Simulation summary

- amorphous InGaZnO4 (cooled at 270 K/ps), O atom (bonded to 1 In, 1 Ga and 2 Zn; 3.80 Å from the defect) at an O vacancy (charge 0; the missing O was bonded to 1 In, 1 Ga and 2 Zn; nearest metals Zn at 1.8 Å, Ga at 1.9 Å, In at 2.0 Å, Zn at 2.5 Å and Zn at 3.7 Å): r2SCAN (remark: not checked against measurements; a learned potential made the glass; with the core hole its sign may differ) O 1s XPS binding energy shift (initial-state approximation) referenced to the mean of all O sites in the defect-free film 0.05 eV, initial-state contribution to the O 1s binding energy shift, referenced to the same atom with no defect present -0.12 eV